Calculated properties

## Ge(100)-(2×1), with one H on each dimer atom versus methylated amorphous SiO2 (a model of SiOCH), with 2.8 Si-CH3 and 1.4 OH per nm², initial uptake of bis(ethylcyclopentadienyl)ruthenium with no inhibitor, at 10 Pa precursor
transition-state theory on rev-vdW-DF2//r2SCAN+rVV10 (no better than guessing on published processes) results
remark: this method missed its lab check on sticking probabilities; first steps on ideal surfaces, not a film's selectivity; one patch of a glass that a learned potential made; the slab may have a lower form; this approach missed its lab check on selectivity; uptake on SiOCH may be too high
log10 of the uptake rate on H-terminated Ge over that on SiOCH (250 °C): 1.9
log10 of the uptake rate on H-terminated Ge over that on SiOCH (350 °C): 1.8

## amorphous Al2O3 with 7.2 OH per nm², reaction O-H* + SiHCl3 → O-SiCl3* + H2, 1.11 nm² cell, gas at 10 Pa
transition-state theory on ωB97M-V//r2SCAN+rVV10 results
remark: r2SCAN+rVV10 missed its lab check on sticking probabilities; a higher saddle may lie on the way; includes a surface proton's move; one patch of a glass that a learned potential made; other bonds change too; the slab has a lower form
log10 of the rate constant of the reaction from the adsorbed state in s⁻¹ (250 °C): 4.6

## clean (111) surface of copper, reaction C4H11O3Si* + H2O → Si(nBu)(OH)3 + OH* at a full inhibitor layer of butyltrihydroxysilane (bound by Si(nBu)(OH)3 → SiC4H11O3* + ½ H2; 5.4 per nm²), 1.48 nm² surface unit cell, gas-phase pressure of 10 Pa
transition-state theory on rev-vdW-DF2//r2SCAN+rVV10 results
remark: r2SCAN+rVV10 missed its lab check on layers' densities and losses; a higher saddle may lie on the way; a lower path may exist
log10 of the net rate per site in s⁻¹, ignoring competing reactions (150 °C): -6.3
log10 of the net rate per site in s⁻¹, ignoring competing reactions (250 °C): -3.5
log10 of the net rate per site in s⁻¹, ignoring competing reactions (350 °C): -2.5
log10 of the net rate per site in s⁻¹, ignoring competing reactions (450 °C): -2.0

## TiC (100), bare, reaction Mo(CO)6 → Mo(CO)5* + CO*, 1.21 nm² supercell
rev-vdW-DF2//r2SCAN+rVV10 results
remark: r2SCAN+rVV10 missed its lab check on barriers; the saddle may be that of another motion
activation barrier (from the adsorbed state): 0.69 eV
transition-state energy (relative to the separated reactants): -0.49 eV

## OH-terminated amorphous SiO₂ (4.1 OH nm⁻²), reaction [C6H5O3P]H* + HfCl4 → [C6H5O3P]HfCl3* + HCl at a full inhibitor layer of phenylphosphonic acid (bound by PhPO3H2 + OH* → PC6H6O3* + H2O; 3.4 per nm²), less one molecule per cell,, 1.45 nm² supercell
optB88-vdW//r2SCAN+rVV10 results
remark: not checked against measurements; from a constrained structure, not a true saddle; one patch of a glass that a learned potential made; the constraint may raise the top; the products lie above the transition state; the slab has a lower form
transition-state energy (relative to the separated reactants): -1.63 eV

## GaN(0001) with every outermost Ga atom capped, 75% by OH and 25% by H₂O, reaction O-H* + Hf(NMe2)4 → O-Hf(NMe2)3* + HNMe2 (with further changes of bonds; Hf(NMe2)4 = tetrakis(dimethylamido)hafnium), 1.05 nm² surface unit cell, gas-phase pressure of 10 Pa
transition-state theory on r2SCAN+rVV10 results
remark: this method missed its lab check on sticking probabilities; a lower path may exist; a lower, reacted state exists; the polar slab has an unscreened field; the slab has a lower form
Arrhenius activation energy of the reaction from the adsorbed state (250 °C): 0.24 eV
log10 of the prefactor of the reaction from the adsorbed state in s⁻¹ (250 °C): 12.7
log10 of the rate constant of the reaction from the adsorbed state in s⁻¹ (250 °C): 10.4
log10 of the reaction probability per collision (250 °C): -2.6

## Si₀.₅Ge₀.₅(100)-(2×1):Cl (1 Cl per dimer atom), reaction GeCl4 → GeCl3* + Cl* (opening one of the surface's Si-Ge bonds), 1.22 nm² surface unit cell, gas-phase pressure of 10 Pa
transition-state theory on optB88-vdW//r2SCAN+rVV10 results
remark: r2SCAN+rVV10 missed its lab check on sticking probabilities; a lower path may exist; one random arrangement of the alloy; the product can fall back, so it assumes a further step that takes 1 s
log10 of the net rate per site in s⁻¹, ignoring competing reactions (150 °C): -25.4
log10 of the net rate per site in s⁻¹, ignoring competing reactions (250 °C): -20.4
log10 of the net rate per site in s⁻¹, ignoring competing reactions (350 °C): -17.6
log10 of the net rate per site in s⁻¹, ignoring competing reactions (450 °C): -16.8

## clean (110) surface of molybdenum, H2 adsorbed on a full inhibitor layer of HCOOH (bound by HCOOH → CHO2* + ½ H2; 7.2 per nm²), 1.54 nm² supercell
r2SCAN+rVV10 results
remark: this method missed its lab check on layers' densities and losses
molecular adsorption energy (negative if bound): -0.10 eV